Calculated properties

cubic nickel monoaluminide (space group No. 221), freestanding 3.06 nm (111) film, 37 atomic layers, both faces Al-terminated, 300 K, current along [10-1], by projection on atomic spheres / r2SCAN / surface-state fraction GSS/G of the ballistic conductance (states over 75% localised within 5 Å of the surface): 0.0 %
CoSi2 (space group Fm-3m), free-standing 3.01 nm thick (110) film, 16 atomic layers, 300 K, current along [1-10], by projection on atomic spheres / r2SCAN / surface-state fraction GSS/G of the ballistic conductance (states over 75% localised within 5 Å of the surface): 8 %
cubic cobalt aluminide (space group No. 221), freestanding 3.02 nm (111) film, 37 atomic layers, both faces Al-terminated, 300 K, current along [10-1], by projection on atomic spheres / PBEsol / surface-state fraction GSS/G of the ballistic conductance (states over 75% localised within 5 Å of the surface): 11 %
tetragonal molybdenum disilicide (space group No. 139), freestanding 3.13 nm (001) film, 24 atomic layers, both faces Si-terminated and cut 1.29 Å above the next Mo layer, 300 K, current along [010], by projection on atomic spheres / r2SCAN / surface-state fraction GSS/G of the ballistic conductance (states over 75% localised within 5 Å of the surface): 38 %
cubic molybdenum (space group No. 229), freestanding 4.01 nm (110) film, 18 atomic layers, 300 K, current along [1-1-1], by projection on atomic spheres / r2SCAN / surface-state fraction GSS/G of the ballistic conductance (states over 75% localised within 5 Å of the surface): 13 %
Ir (space group Fm-3m), free-standing 4.04 nm thick (100) film, 21 atomic layers, 300 K, current along [011], by projection on atomic spheres / r2SCAN (remark: a lower magnetic state may have been missed) / surface-state fraction GSS/G of the ballistic conductance (states over 75% localised within 5 Å of the surface): 1 %
cubic platinum (space group No. 225), freestanding 4.07 nm (111) film, 18 atomic layers, 300 K, current along [10-1], by projection on atomic spheres / PBEsol / surface-state fraction GSS/G of the ballistic conductance (states over 75% localised within 5 Å of the surface): 3 %
hexagonal molybdenum phosphide (space group No. 187), freestanding 3.02 nm (0001) film, 19 atomic layers, both faces Mo-terminated, 300 K, current along [11-20], by projection on atomic spheres / r2SCAN / surface-state fraction GSS/G of the ballistic conductance (states over 75% localised within 5 Å of the surface): 15 %